Calculated properties

With r²SCAN, we obtain for Zr2Ni6Al5 [Pm-3] a magnetic moment of 0.00 μB per atom.
With r²SCAN+rVV10, we obtain for LaNbF7 [#4] (remark: the magnetic order is undecided) a magnetic moment of 0.00 μB per atom.
Calculations on Ni9Ge [#2] with r²SCAN yield a magnetic moment of 0.51 μB per atom.
Calculations on Li2Ti3VN6 [#12] with r²SCAN (remark: the magnetic order is undecided) yield a magnetic moment of 0.00 μB per atom.
Calculations on CaB2H8 [#68] with r²SCAN yield a magnetic moment of 0.00 μB per atom.
Calculations on K2ZnO(O2) [Cmc21] with r²SCAN yield a magnetic moment of 0.00 μB per atom.
With r²SCAN, we obtain for pyrite FeS2 [#205] a magnetic moment of 0.00 μB per atom.
With r²SCAN+rVV10, we obtain for AgSc2O2(PO4) [#4] a magnetic moment of 0.00 μB per atom.
Calculations on Mg3ZrO5 [P42/mmc] with r²SCAN yield a magnetic moment of 0.00 μB per atom.
Calculations on HfAl4GeSb [#129] with r²SCAN yield a magnetic moment of 0.00 μB per atom.
With r²SCAN+rVV10, we obtain for ZnGa3ON3 [P1] a magnetic moment of 0.00 μB per atom.
With r²SCAN, we obtain for Cd2Sc2O5 [#55] a magnetic moment of 0.00 μB per atom.
With r²SCAN, we obtain for NbB [I41/amd] a magnetic moment of 0.00 μB per atom.
With r²SCAN, we obtain for YMn2Ge2 [#139] a magnetic moment of 0.00 μB per atom.
With HSE06, we obtain for LN-type ZnSnO3 a magnetic moment of 0.00 μB per atom.
Calculations on Zn5Te3Se2 [P-4m2] with r²SCAN+rVV10 yield a magnetic moment of 0.00 μB per atom.